titanium palladium silicide (TiPdSi) (P63mc, hexagonal) / HSEsol (remark: without LO-TO splitting) / highest-frequency Γ mode without LO–TO splitting: 355 cm⁻¹
manganese copper telluride (Mn4CuTe8) (F-43m, cubic) / PET-OMat-S (machine-learned potential) (remark: without LO-TO splitting) / highest-frequency Γ mode without LO–TO splitting: 218 cm⁻¹